Calculated properties

crystal & system & theory & remark & electromechanical coupling coefficient k_t² [%] \\
\hline
wurtzite AlN with Y on 16.7% of the cation sites, with the dopants filling adjacent basal planes in turn & stress-free, Al40Y8N48 cell & r2SCAN+rVV10 & this method missed its lab check & 5.9 \\